DFT results

r2SCAN meta-GGA predicts that an In atom (with a share of the trapped electrons; neighbours O at 2.10, 2.18, 2.29, 2.35 and 2.39 Å; nearest metal In at 2.79 Å; 2.73 Å from the defect) at interstitial H (charge -1; as a hydroxyl; nearest metals Ga at 2.3 Å, Ga at 2.6 Å, In at 2.6 Å, Ga at 2.7 Å and In at 2.7 Å) in amorphous indium gallium oxide with an atomic In:Ga ratio of 1:1 (remark: such values missed their lab check, which had only other elements; a learned potential made the glass; metals trap two of the electrons, and in HSE06 such forms are almost never as stable as charge +1; includes a lasting rearrangement of the glass) has a quadrupole coupling C_Q of ¹¹⁵In of -342 MHz and a field-gradient asymmetry η of 0.43.